At the r2SCAN level, La2RhCu3 (space group Pmm2, no. 25) shows an average Bader volume of La of 22.3 Å^3, an average Bader volume of Rh of 23.6 Å^3 and an average Bader volume of Cu of 19.0 Å^3. At the r2SCAN level, MgIn6Ga2 (space group Immm, no. 71) shows a DOS at EF of 0.37 per eV per atom. According to r2SCAN shifted to the HSE06 gap, RhO(OH) (space group Pmn21) has an absorption threshold for vertical transitions at α = 1 μm⁻¹ of 3.25 eV, a calculated absorption onset relative to the band gap of 0.45 eV, an absorption threshold for vertical transitions at α = 10 μm⁻¹ of 3.33 eV, an α_direct at λ = 589 nm of 0.00 per μm and a photovoltaic efficiency limit of a 0.5 μm film from direct optical transitions of 2.2 %. According to r2SCAN+rVV10, C12H26N2O10 (space group P-1, no. 2) has an elastic tensor component C24 of 3.9 GPa, an elastic tensor component C25 of -3.8 GPa, an elastic tensor component C26 of -6.4 GPa, an elastic tensor component C34 of 11.2 GPa, an elastic tensor component C35 of -7.4 GPa and an elastic tensor component C36 of -8.0 GPa. According to r2SCAN, La2IrPt3Sn4 (space group P-4m2, no. 115) has a width of the hyperbolic region of 0.00 eV and a mean interband ε″ (800–2500 nm) of 30. At the r2SCAN+rVV10 level, Rb3K4O2I3 (space group Immm, no. 71) shows a formation energy per atom of -1.46 eV per atom. At the r2SCAN level, ScRuPdAl (space group P4mm, no. 99) shows a width of the hyperbolic region of 0.00 eV and a mean interband ε″ (800–2500 nm) of 37. According to r2SCAN, Ni5Pt6 (space group P1) has a net magnetization of 0.60 μB per atom. According to r2SCAN+rVV10, Rb5KH6 (space group C2/m) has a K-site Vzz of -0.085 ×10²¹ V/m², a ηQ(K) of 0.69, an absolute value of the nuclear quadrupole coupling constant of potassium of 0.124 MHz and a highest K NQR frequency of 0.067 MHz. At the r2SCAN level, Cs2PtTeO6 (space group P-3m1, no. 164) shows a volume of 19.5 Å3/atom. According to r2SCAN, Eu2ScNbO7 (space group Imma, no. 74) has a volume of 13.0 Å3/atom. At the r2SCAN level, Ba3InGaGe2 (space group Imm2) shows a mean interband ε″ (800–2500 nm) of 11.